hexagonal YAgZn (space group P6̄m2, hexagonal), at the lattice parameters of YAgAl by r²SCAN -> mean distance to the nearest neighbour 2.841 Å, mean distance from the Zn site to its 3 nearest neighbours 2.666 Å
tetragonal ordered Zr₂.₅Ti₀.₅Sn (space group I4/mmm, tetragonal), under +1.5% shear between [001] and [110] by r²SCAN -> mean distance to the nearest neighbour 3.108 Å, shortest distance from Zr to its first shell of neighbours 3.108 Å, longest distance from Zr to its first shell of neighbours 3.155 Å
BaN6 (space group Fddd), on the lattice of CaN6 by r²SCAN -> mean distance to the nearest neighbour 1.358 Å, mean distance from the Ba site to its 8 nearest neighbours 2.615 Å
triclinic SrCuAgSiSSe₃ (space group P1, triclinic), at the lattice parameters of SrCuAgGeSSe₃ by r²SCAN -> mean distance to the nearest neighbour 2.408 Å, mean distance from the Si site to its 4 nearest neighbours 2.255 Å
cubic AuPdSn (space group F4̄3m, cubic), at the lattice parameters of AuInSn by r²SCAN -> mean distance to the nearest neighbour 2.876 Å, mean distance from the Pd site to its 4 nearest neighbours 2.876 Å
triclinic divanadium pentoxide (V₂O₅) (space group P1̄, triclinic), +2% [100] uniaxial strain, lateral dimensions fixed by rVV10 -> mean distance to the nearest neighbour 1.686 Å, longest distance from O to its first shell of neighbours 2.025 Å
orthorhombic indium monochloride (InCl) (space group Cmcm, orthorhombic), +1.5% equibiaxial strain in (001), other strain components zero by r²SCAN -> mean distance to the nearest neighbour 2.814 Å, shortest distance from Cl to its first shell of neighbours 2.814 Å, longest distance from Cl to its first shell of neighbours 3.172 Å
Ba2NiCu (space group R3m), on the lattice of Ba2PtCu by r²SCAN -> mean distance to the nearest neighbour 2.932 Å, mean distance from the Ni site to its 3 nearest neighbours 2.599 Å
trigonal In₂AlP₂As (space group P3m1, trigonal), +1% equibiaxial strain in (0001), other strain components zero by r²SCAN -> mean distance to the nearest neighbour 2.487 Å, shortest distance from Al to its first shell of neighbours 2.365 Å, longest distance from Al to its first shell of neighbours 2.520 Å
TaAs (space group I41md), +4.5% shear strain between [001] and [110] by r²SCAN -> mean distance to the nearest neighbour 2.590 Å, shortest distance from Ta to its first shell of neighbours 2.590 Å, longest distance from Ta to its first shell of neighbours 2.635 Å
Ba2CrVSO5 (space group I4mm), on the lattice of Ba2CrNbSO5 by r²SCAN -> mean distance to the nearest neighbour 2.141 Å, mean distance from the V site to its 5 nearest neighbours 1.899 Å
trigonal LaScCN₂O₂ (space group P3m1, trigonal), at the lattice parameters of LaYCN₂O₂ by HSE -> mean distance to the nearest neighbour 1.776 Å, mean distance from the Sc site to its 4 nearest neighbours 2.213 Å
monoclinic Pb₅Si₃ (space group Cm, monoclinic), at the lattice parameters of Sn₅Si₃ by r²SCAN -> mean distance to the nearest neighbour 2.620 Å, mean distance from the Pb site to its 4 nearest neighbours 2.703 Å
MgMoN2 (space group P63/mmc), +6.75% shear strain between [0001] and [11-20] by r²SCAN -> mean distance to the nearest neighbour 2.072 Å, shortest distance from N to its first shell of neighbours 2.067 Å, longest distance from N to its first shell of neighbours 2.247 Å
tetragonal ScTiAuGa (space group P4mm, tetragonal), at the lattice parameters of ScTiIrGa by r²SCAN -> mean distance to the nearest neighbour 2.768 Å, mean distance from the Au site to its 12 nearest neighbours 2.887 Å
trigonal ordered Ga₀.₂₅Al₀.₇₅N (space group P3m1, trigonal), +2.4% [0001] uniaxial strain, lateral dimensions fixed by r²SCAN -> mean distance to the nearest neighbour 1.912 Å, shortest distance from Ga to its first shell of neighbours 1.937 Å, longest distance from Ga to its first shell of neighbours 1.997 Å
tetragonal ZrAlGa₂ (space group P4/mmm, tetragonal), at the lattice parameters of ZrZnGa₂ by r²SCAN -> mean distance to the nearest neighbour 2.850 Å, mean distance from the Al site to its 12 nearest neighbours 2.859 Å
tetragonal HfZrCO (space group P4/mmm, tetragonal), at the lattice parameters of HfZrCN by r²SCAN -> mean distance to the nearest neighbour 2.302 Å, mean distance from the O site to its 6 nearest neighbours 2.306 Å
rhombohedral Ba₂RhPd (space group R3m, rhombohedral), +2.25% [11̄00] uniaxial strain, lateral dimensions fixed by r²SCAN -> mean distance to the nearest neighbour 2.948 Å, shortest distance from Ba to its first shell of neighbours 3.280 Å, longest distance from Ba to its first shell of neighbours 3.346 Å
hexagonal tungsten monocarbide, +2.4% [0001] uniaxial strain, lateral dimensions fixed by r²SCAN -> mean distance to the nearest neighbour 2.221 Å, shortest distance from W to its first shell of neighbours 2.221 Å, longest distance from W to its first shell of neighbours 2.221 Å
orthorhombic germanium(IV) oxide (GeO₂) (space group Ima2, orthorhombic), +2% [100] uniaxial strain, lateral dimensions fixed by r²SCAN (remark: doubtful: two programs disagree under PBEsol) -> mean distance to the nearest neighbour 1.741 Å, shortest distance from Ge to its first shell of neighbours 1.733 Å, longest distance from Ge to its first shell of neighbours 1.755 Å
trigonal ordered In₀.₂₅Al₀.₇₅N (space group P3m1, trigonal), +2.4% equibiaxial strain in (0001), other strain components zero by r²SCAN -> mean distance to the nearest neighbour 1.929 Å, shortest distance from In to its first shell of neighbours 2.090 Å, longest distance from In to its first shell of neighbours 2.225 Å
tetragonal Hf₄MoPd (space group P4/mmm, tetragonal), at the lattice parameters of Ti₄MoPd by r²SCAN -> mean distance to the nearest neighbour 2.707 Å, mean distance from the Hf site to its 14 nearest neighbours 2.940 Å
monoclinic ordered Cs₀.₅Rb₀.₅GeF₃ (space group Pm, monoclinic), at the lattice parameters of CsKGe₂F₆ by HSE -> mean distance to the nearest neighbour 2.067 Å, mean distance from the Rb site to its 9 nearest neighbours 3.092 Å